Calculated properties

Within r2SCAN meta-GGA, a primary knock-on antimony atom in GaSb (space group F-43m, no. 216) (144-atom simulation box at 0 K, one trajectory at recoil energy 15.7 eV, 4 bonded Ga neighbours, knock-on direction tilted approx. 3° from [110] and 33° from the direction towards one of them, Sb atom 4.3 Å forward along the recoil axis and 0.2 Å off it) (remark: not checked against measurements) is found to have an E_stored (relaxed defect configuration) of 3.77 eV.

An F atom (bonded to Ge of the surface; one of 2 alike) of reacted F2 (split into 2 × F (on Ge)) on Ge(100)-(2×1), with one OH and one H on each dimer, and every OH on the same side of the row (coverage 0.78 per nm²) was studied in HSE06 ΔSCF on r²SCAN+rVV10 geometries (remark: other products may be lower), where its BE(F 1s) relative to E_vac of the surface prior to adsorption (single-line experimental calibration) equals 689.08 eV.

Within r²SCAN ΔSCF on r²SCAN+rVV10 geometries, a C atom (in CH3Al; bonded to 3 H and Al) of reacted AlMe3 (split into CH3Al (on N) and 2 × CH3 (on Si)) on clean β-Si3N4(10-10) surface (0.76 nm⁻² coverage) (remark: not checked against measurements; other products may be lower) is found to have a C 1s binding energy shift relative to C bonded to 3 H and Al in gas-phase trimethylaluminum of 0.32 eV, an initial-state shift ΔE_init(C 1s) relative to C bonded to 3 H and Al in a free AlMe3 molecule of 1.34 eV and a final-state part of the C 1s binding-energy shift vs. C bonded to 3 H and Al in gas-phase TMA of -1.02 eV.

Within r²SCAN+rVV10, a shorted capacitor of wurtzite Al0.67Sc0.33N (0001) on Mo(110) and under Ru(0001) (8 cation planes thick, ordered alloy with zigzag chains of the rarer cation, bcc Mo and hcp Ru strained to fit the film, abrupt single-domain model, polarized toward the top interface, at the interface that the polarization points away from) (remark: not checked against measurements) is found to have an interfacial N–Mo contact density (N in the film, Mo in the electrode) of 19.3 per nm², a min. contact length (film N to electrode Mo) of 2.06 Å, an average N(film)–Mo(electrode) contact distance of 2.33 Å, an interfacial Al–Mo contact density (Al in the film, Mo in the electrode) of 13.3 per nm², a min. contact length (film Al to electrode Mo) of 2.66 Å and an average Al(film)–Mo(electrode) contact distance of 2.92 Å.

gaseous ZrCl3(hfac) (name: trichloro(hexafluoroacetylacetonato)zirconium) was studied in G0W0@ωB97X-D3(BJ)//ωB97X-D3(BJ) (remark: not checked against measurements), where its binding energy of occupied level 1 counted down from the HOMO, degenerate levels counted once equals 11.0 eV, its binding energy of occupied level 2 counted down from the HOMO, degenerate levels counted once equals 11.6 eV, its binding energy of occupied level 3 counted down from the HOMO, degenerate levels counted once equals 11.9 eV, its binding energy of occupied level 4 counted down from the HOMO, degenerate levels counted once equals 12.1 eV, its binding energy of occupied level 5 counted down from the HOMO, degenerate levels counted once equals 12.3 eV and its binding energy of occupied level 6 counted down from the HOMO, degenerate levels counted once equals 12.6 eV.

An In atom (neighbours O at 2.08, 2.10, 2.18 and 2.35 Å; H at 1.78 Å; nearest metal Zn at 3.07 Å; 1.78 Å from the defect) at an O vacancy with one H 2.7 Å away (charge 0; as H on metal; the missing O was bonded to 2 In and 2 Zn; the metals nearest to the vacant site are In at 2.0 Å, Zn at 2.0 Å, In at 2.2 Å, Zn at 2.7 Å and Ga at 3.6 Å) in amorphous In-Ga-Zn oxide (In:Ga:Zn = 5:1:6) was studied in LAK on r²SCAN geometries (remark: not checked against measurements; a learned potential made the glass; the isotropic part lacks core polarization; this form is never the stable one in HSE06), where its ¹¹⁵In Fermi contact hyperfine coupling equals -130 MHz, its ¹¹⁵In HFCC (smallest-magnitude principal component) equals -113 MHz, its principal ¹¹⁵In hyperfine coupling constant of intermediate magnitude equals -136 MHz and its principal ¹¹⁵In hyperfine coupling constant of greatest magnitude equals -141 MHz.

Within r2SCAN meta-GGA, the 98 O atoms in a-In–Ga–Zn–O with cation ratio In:Ga:Zn = 3:1:1 (pristine structure from quench run 7) (remark: such values missed their lab check; a learned potential made the glass) is found to have an overall mean magnitude of the ¹⁷O NMR quadrupolar coupling C_Q of 3.32 MHz, an average absolute nuclear quadrupole coupling constant (C_Q) of ¹⁷O for the 35 sites with 3-fold metal coordination of 4.84 MHz and an average absolute nuclear quadrupole coupling constant (C_Q) of ¹⁷O for the 62 sites with 4-fold metal coordination of 2.49 MHz.

An In atom (bonded to 5 O; to 6 O without the defect; 2.54 Å from the defect) at an O vacancy with one H 2.4 Å away (charge -1; as H on metal; the missing O was bonded to 1 In, 1 Ga and 2 Zn; the metals nearest to the vacant site are In at 1.7 Å, In at 1.9 Å, Ga at 2.5 Å, In at 2.5 Å and In at 3.4 Å) in a-In–Ga–Zn–O with cation ratio In:Ga:Zn = 3:2:1 was studied in HSE06 on r²SCAN geometries (remark: such values missed their lab check, which had only other elements; a learned potential made the glass; it may ionize in a larger cell; metals trap two of the electrons, and in HSE06 such forms are almost never as stable as charge +1), where its C_Q(¹¹⁵In) equals 311 MHz.

H3PO4-mediated Hf–O bond scission in the HfO2 model cluster Hf(OH)3-OHf(OH)3 in water (without additional explicit water molecules, etchant 1 mol L⁻¹, route in which the metal binds the incoming group first) was studied in r²SCAN-D4/SMD//B3LYP-D4 (remark: this method missed its lab check; the change with temperature is unreliable; the metal has fewer neighbors than in many solids, so may react far more easily than its film; the metal may hold too few waters; ωB97M-V's barriers on metals are below measured ones; forms with a further bridge, which can be much lower, were left out), where its log10 of the reaction rate per bond in 1/s from the Eyring equation at 80 °C with 1 M etchant equals 3.5 and its log10 of the reaction rate per bond in 1/s from the Eyring equation at 160 °C with 1 M etchant equals 5.1.

Si-H bond oxidation by HO2⁻ in water (Si cluster model SiH(SiH3)2-H) (oxidation via a stepwise pathway, no additional explicit solvent water, etchant at 1 M) was studied in DLPNO-CCSD(T)/CBS//B3LYP-D4 plus ωB97M-V/SMD solvation (remark: this method missed its lab check; with so few waters the separated reactants lie too high, so the etchant seems too reactive), where its ΔG of the reactant complex vs. separated reactants (25 °C) equals 24.8 kJ mol⁻¹, its Gibbs free energy of the intermediate (adduct) relative to the separated reactants at 25 °C equals -3.7 kJ mol⁻¹, its G_rel of TS2 (H–O formation, Si–H and O–O scission, 25 °C, zero at isolated reactants) equals 38.8 kJ mol⁻¹ and its G_rel of the product complex (25 °C, reference: infinitely separated reactants) equals -436.7 kJ mol⁻¹.

Within r²SCAN+rVV10//rev-vdW-DF2, HCOOH* → CHOH* + O* on Cp-precovered Rh(111) (1.9 Cp/nm²) (surface cell area 1.57 nm²) (remark: not checked against measurements; an adsorbed state may be short-lived; the slab's lower magnetic state isn't used) is found to have a reaction energy at infinite separation of the adsorbed species of 0.05 eV.

Ni on As's site in α-As2Te3 (space group C2/m) (on the 4i site with 6 Te neighbours at a mean 2.88 Å) was studied in HSE06 hybrid DFT (remark: this method missed its lab check), where its lowest stable defect charge state equals -1 e.

Within rev-vdW-DF2, MoCp2Cl2 adsorbed on Mo(110) precovered with 9.1 CO per nm² (1.75 nm² cell) (remark: an adsorbed state may be short-lived) is found to have a Bader charge on the adsorbate (net) of 0.15 e, a work-function difference between the surface with and without the adsorbate of -1.88 eV and a largest harmonic frequency of the adsorbed species of 3205 cm-1.

Ir on Al's site in Ga7AlAs8 (space group F-43m) (an ordered alloy) was studied in HSE06 hybrid DFT, where its lowest stable defect charge state equals -1 e.

An O atom (bonded to 1 In and 2 Ga; 3.02 Å from the defect) at an O vacancy holding two H (charge +2; as one H on metal and a hydroxyl; the missing O was bonded to 3 Ga; nearest metals Ga at 1.8 Å, Ga at 2.1 Å, Ga at 2.1 Å, Ga at 3.1 Å and Ga at 3.6 Å) in amorphous In-Ga oxide (In:Ga = 1:5) was studied in r2SCAN meta-GGA (remark: not checked against measurements; a learned potential made the glass; without the cell's charged background, about 0.2 eV higher per unit of positive charge; with the core hole its sign may differ), where its initial-state O 1s core-level binding energy shift relative to the O average in the defect-free film equals 0.16 eV and its initial-state O 1s core-level shift (CLS) from the same atom's binding energy in the pristine structure equals 0.28 eV.

the reaction H2O* → OH* + H* on Ir(111) precovered with 2.9 CH2CHCH2 per nm² (1.03 nm² cell) was studied in harmonic transition-state theory on rev-vdW-DF2 (remark: this method missed its lab check on clean surfaces' barriers; any barrier to entering the layer is left out), where its base-10 logarithm of the reaction probability per incident gas molecule at 300 °C, if not blocked by the layer equals -4.6.

Osmium on the zirconium site in monoclinic ZrO2 (charge +3, spin 1/2, about C1 symmetry, nucleus: Zr with 7 O at 2.04 to 2.30 Å, 3.48 Å from the atom with the most spin) was studied in r²SCAN on HSE06 geometries (remark: hardly checked against measurements for such a metal; the isotropic part lacks core polarization; in a test radical the isotropic part was over 25% off the all-electron value), where its ⁹¹Zr dipolar hyperfine term T (A∥ = a_iso + 2T) equals -2.20 MHz.

Within r²SCAN on rescaled PBEsol geometries, an unsupported 1.21-nm-thick nanosheet with (100) faces, made of Ni (space group Fm-3m, no. 225) (conduction along [001] at 300 K, 7 atomic planes thick) (remark: not checked against measurements) is found to have a Sharvin conductance per unit width of 25.0 G₀/nm, a Sharvin conductance per unit area of 1.59 ×10¹⁵ S/m², a (G_bal/A)/(G_bal/A)_bulk of 0.946, a σ/σ_bulk in the constant relaxation time approximation with τ = τ_bulk of 0.898 and a percentage of ballistic conductance carried by majority-spin electrons of 33 %.

Ba on Hf's site next to S on O's site in monoclinic HfO2 (space group P21/c) (charge +1, spin 1/2, on the O site with 3 Hf at a mean 2.08 Å, about C1 symmetry, nucleus: O with 3 Hf at 2.04 to 2.13 Å, 2.46 Å from the atom with the most spin) was studied in r²SCAN on HSE06 geometries (remark: this charge is never the stable one; in a test radical the isotropic part was over 25% off the all-electron value), where its isotropic ¹⁷O hyperfine constant A_iso equals -33.4 MHz and its ¹⁷O anisotropic hfi parameter (A∥ − a)/2 equals -16.2 MHz.

polar orthorhombic (Pca21) ZrO2 with uncompensated vacancies on 3.12% of the O sites ((111) film at -2% biaxial strain, Zr32O62 cell, uniform polarization reversal with the polar and spacer layers swapping roles) was studied in r²SCAN+rVV10, where its transition-state volume per cation equals 33.42 Å^3 and its computed band gap (at the transition state) equals 1.4 eV.

NiAl (space group Pm-3m, no. 221) ((110)[001] shear test under a steady hydrostatic tensile preload of 2 GPa, otherwise free to deform, stress and strain zeroed after preloading) was studied in r2SCAN meta-GGA (remark: past the first instability in r2SCAN), where its minimum Ni–Al distance at maximum stress among atoms that are neighbors in the unstrained crystal equals 2.36 Å, its max. Ni-Al interatomic distance at max. stress (zero-strain neighbor list) equals 2.88 Å, its shortest interatomic distance d(Ni–Ni) at the highest stress for pairs that were neighbours before straining equals 2.75 Å, its length of the longest original Ni–Ni bond at the stress maximum equals 3.04 Å, its shortest interatomic distance d(Al–Al) at the highest stress for pairs that were neighbours before straining equals 2.75 Å and its length of the longest original Al–Al bond at the stress maximum equals 3.04 Å.

An O atom (bonded to H and C, and to Pd of the surface) of intact adsorbed MeOH on bare Pd(111) (coverage 0.95 per nm²) was studied in r²SCAN+rVV10, where its bond distance R(O–H) equals 0.97 Å, its bond distance R(O–C) equals 1.44 Å, its adsorbate–substrate bond distance d(O–Pd) equals 2.28 Å and its Δz above the uppermost heavy atom of the adsorbate-free surface equals 2.3 Å.

Within PBEsol on HSE06 geometries, a Ge vacancy (charge 0; 4.9 Å into the Si0.5Ge0.5 from the interface; nearest its centre are Ge at 2.0 Å, Si at 2.0 Å and Ge at 2.1 Å) in a stack of pseudomorphic Si0.5Ge0.5/Si(001) (remark: atoms' shifts narrowly missed their lab check; one small model of the interface) is found to have a defect-induced initial-state ΔEB(Ge 2p) for one atom at a distance of 2.0 Å from the defect center of 0.04 eV, a defect-induced initial-state ΔEB(Si 2p) for one atom at a distance of 2.0 Å from the defect center of 0.40 eV, a defect-induced initial-state ΔEB(Ge 2p) for one atom at a distance of 2.1 Å from the defect center of 0.06 eV, a defect-induced initial-state ΔEB(Si 2p) for one atom at a distance of 2.1 Å from the defect center of 0.30 eV, a defect-induced initial-state ΔEB(Ge 2p) for one atom at a distance of 3.5 Å from the defect center of 0.13 eV and a mean defect-induced chemical shift of the silicon 2p binding energy (initial state, 2 atoms at 3.6 Å from the defect centre) of 0.28 eV.

Within harmonic transition-state theory on rev-vdW-DF2, the reaction Ru(EtCp)* → Ru(cyclo[C(CHCH3)CHCHCHCH])* + H* on Ru(10-11) (remark: this method missed its lab check on barriers; an adsorbate's ring lies on the surface, and has nearly left its metal) is found to have a log10(k_rev/s⁻¹) at 300 °C, per site at unit coverages of 3.8.